| Formula | Case | Method | Remark | Result |
|---|---|---|---|---|
| amorphous Ga-Zn oxide (Ga:Zn = 1:5) | Zn atom (bonded to 4 O; 3.06 Å from the defect) at interstitial H (charge +1; as a hydroxyl; nearest metals Zn at 2.6 Å, Zn at 2.6 Å, Zn at 2.7 Å, Zn at 3.1 Å and Ga at 3.4 Å) | HSE06 on r2SCAN geometries | such values missed their lab check; a learned potential made the glass; includes a lasting rearrangement of the glass | C_Q(⁶⁷Zn) 24.4 MHz |
| amorphous In-Zn-O with In:Zn = 1:2 | Zn atom (bonded to 4 O; 2.99 Å from the defect) at interstitial H (charge +1; as a hydroxyl; nearest metals Zn at 2.4 Å, Zn at 2.5 Å, Zn at 2.5 Å, In at 2.6 Å and Zn at 2.6 Å) | r2SCAN meta-GGA | such values missed their lab check; a learned potential made the glass; the sign means little, as η is near 1 | C_Q(⁶⁷Zn) -14.3 MHz; quadrupolar asymmetry parameter η$_{Q}$ 0.93 |
| amorphous In-Zn oxide (In:Zn = 1:5) | Zn atom (bonded to 4 O; 3.77 Å from the defect) at an O vacancy with one H 2.2 Å away (charge -1; as H on metal; the missing O was bonded to 4 Zn; the metals nearest to the vacant site are Zn at 1.6 Å, Zn at 1.6 Å, Zn at 1.9 Å, Zn at 2.3 Å and Zn at 3.4 Å) | LAK on r2SCAN geometries | such values missed their lab check; a learned potential made the glass; it may ionize in a larger cell; metals trap two of the electrons, and in HSE06 such forms are almost never as stable as charge +1; the sign means little, as η is near 1 | C_Q(⁶⁷Zn) -24.9 MHz |
| amorphous Ga-Zn-O with Ga:Zn = 1:2 | Zn atom (bonded to 5 O; 3.16 Å from the defect) at an O vacancy holding one H (charge -1; as H on metal; the missing O was bonded to 1 Ga and 3 Zn; nearest metals Zn at 1.3 Å, Ga at 1.7 Å, Zn at 2.0 Å, Zn at 2.1 Å and Zn at 3.2 Å) | r2SCAN meta-GGA | such values missed their lab check; a learned potential made the glass; it may ionize in a larger cell; metals trap two of the electrons, and in HSE06 such forms are almost never as stable as charge +1 | C_Q(⁶⁷Zn) -22.4 MHz; quadrupolar asymmetry parameter η$_{Q}$ 0.58 |
| amorphous Ga-Zn-O with Ga:Zn = 1:1 | Zn atom (bonded to 4 O at 1.88 to 2.11 Å), quenched, defect-free, sample ID 7 | LAK on r2SCAN geometries | such values missed their lab check; a learned potential made the glass | C_Q(⁶⁷Zn) 23.1 MHz |